[HSE] one added water molecule (whole or as two hydroxyls) in amorphous In-Zn oxide (In:Zn = 1:2), at a site beside a void where it rests at charge 0 as two hydroxyls, with O bonded to Zn at 1.99 Å, In at 2.18 Å, In at 2.36 Å, and O bonded to In at 2.20 Å, In at 2.21 Å, Zn at 2.46 Å, Fermi level at the conduction band minimum, against water vapour (remark: a learned potential made the glass; not checked against measurements, and a related check on crystals missed; without dispersion; one site in one model): formation energy in charge state 0 = -1.18 eV